DFT results

When CoRh in R-3m, no. 166 is calculated with LAK, the density of states within about 0.2 eV of the Fermi level is 0.842 states/eV per atom, the mean Fermi velocity is 4.814 10⁵ m/s, the spin polarisation near the Fermi level is -58.73 % and the largest spin moment on one atom is 2.200 μB.

When Bi2Sn6AuAg in C2, no. 5 is calculated with AM05, the density of states within about 0.2 eV of the Fermi level is 0.468 states/eV per atom.

When IrCo2Si6 in P-3m1 (at 5 GPa) is calculated with DFT-LDA, the density of states within about 0.2 eV of the Fermi level is 0.332 states/eV per atom.

When CuAuHf4 in C2/m, no. 12 ((001) plane strained biaxially by -1%) is calculated with PBEsol+SOC, the density of states within about 0.2 eV of the Fermi level is 0.509 states/eV per atom.

When ZrP in Fm-3m (at 2.5 GPa) is calculated with DFT (PBEsol), the density of states within about 0.2 eV of the Fermi level is 0.440 states/eV per atom and the mean Fermi velocity is 8.100 10⁵ m/s.

We ran vdW-DF2 on NiRuGeSi in Pmn2_1, no. 31 (remark: doubtful) and found that its density of states within about 0.2 eV of the Fermi level is 0.107 states/eV per atom.

When β-RuTa is calculated with DFT (PBE), the density of states within about 0.2 eV of the Fermi level is 1.558 states/eV per atom and the mean Fermi velocity is 3.336 10⁵ m/s.

When TiNbCo4Al2 in P4/mmm is calculated with DFT (PBEsol), the density of states within about 0.2 eV of the Fermi level is 0.512 states/eV per atom, the spin polarisation near the Fermi level is 69.97 % and the largest spin moment on one atom is 0.784 μB.

When Mn2NiAuAs2 in R3m (on the lattice of Mn2NiAuSb2) is calculated with LAK, the density of states within about 0.2 eV of the Fermi level is 0.270 states/eV per atom, the spin polarisation near the Fermi level is 60.68 % and the largest spin moment on one atom is 4.324 μB.

When GaGe2BiSe5 in P3m1, no. 156 is calculated with DFT (PBEsol), the density of states within about 0.2 eV of the Fermi level is 0.282 states/eV per atom.

When Pd2GeSi in Pmn2_1, no. 31 ([001] axis strained uniaxially by -0.75%) is calculated with DFT (PBEsol), the density of states within about 0.2 eV of the Fermi level is 0.243 states/eV per atom, the energy relative to the unstrained cell is 0.279 meV/atom and the uniaxial stress, positive in tension is -0.721 GPa.

We ran revTPSS on C15b Laves phase SnCu4Mg (under 8 GPa) (remark: doubtful) and found that its density of states within about 0.2 eV of the Fermi level is 0.144 states/eV per atom.

When CrCS in Pmn2_1, no. 31 is calculated with r2SCAN meta-GGA, the density of states within about 0.2 eV of the Fermi level is 0.589 states/eV per atom.

When InBPAs in P3m1, no. 156 ((10-10) plane strained biaxially by -1.6%) is calculated with DFT-LDA, the density of states within about 0.2 eV of the Fermi level is 0.081 states/eV per atom, the energy relative to the unstrained cell is 6.447 meV/atom and the mean in-plane stress, positive in tension is -3.455 GPa.

We ran DFT (PBE) on K2TaBiO6 in P4/mmm (remark: doubtful) and found that its density of states within about 0.2 eV of the Fermi level is 0.178 states/eV per atom.

We ran DFT (PBE) on GeSi3C3Sn in P3m1 (at 6 GPa) and found that its density of states within about 0.2 eV of the Fermi level is 0.220 states/eV per atom.

When Mo3V3Ta2 in Pmm2, no. 25 is calculated with DFT (PBEsol), the density of states within about 0.2 eV of the Fermi level is 1.051 states/eV per atom.

We ran PBE+D3(BJ) on AlAgNF in P3m1, no. 156 and found that its density of states within about 0.2 eV of the Fermi level is 0.469 states/eV per atom and its mean Fermi velocity is 3.199 10⁵ m/s.

When Al3Ta in Cmmm, no. 65 is calculated with DFT (PBEsol), the density of states within about 0.2 eV of the Fermi level is 0.493 states/eV per atom and the mean Fermi velocity is 5.486 10⁵ m/s.

We ran PBE+D3(BJ) on WNbS2Se2 in P-6m2, no. 187 ((0001) plane strained biaxially by +1%) and found that its density of states within about 0.2 eV of the Fermi level is 0.451 states/eV per atom, its energy relative to the unstrained cell is 2.479 meV/atom and its mean in-plane stress, positive in tension is 2.258 GPa.

We ran DFT (PBEsol) on KNi2Se2 in I4/mmm (+2.4% biaxial strain in the (001) plane) and found that its density of states within about 0.2 eV of the Fermi level is 1.038 states/eV per atom, its energy relative to the unstrained cell is 4.300 meV/atom and its mean in-plane stress, positive in tension is 1.488 GPa.

We ran r2SCAN meta-GGA on MnS2 in Pnnm (-0.75% uniaxial strain along [100]) and found that its density of states within about 0.2 eV of the Fermi level is 0.206 states/eV per atom and its largest spin moment on one atom is 1.444 μB. In experiments on unstrained MnS2 (pyrite, Pa-3), the ordered moment is 5 μB (for Mn).

When an isolated sheet of CoFeO4 (under an in-plane biaxial strain of +3%) is calculated with DFT (PBEsol), the density of states within about 0.2 eV of the Fermi level is 0.623 states/eV per atom, the spin polarisation near the Fermi level is -78.73 %, the largest spin moment on one atom is 1.920 μB, the energy relative to the unstrained cell is 18.26 meV/atom and the mean in-plane stress, positive in tension is 4.221 N/m.

When an isolated sheet of MoHfSe4 (keeping the VMoSe4 lattice) is calculated with r2SCAN meta-GGA, the density of states within about 0.2 eV of the Fermi level is 0.429 states/eV per atom.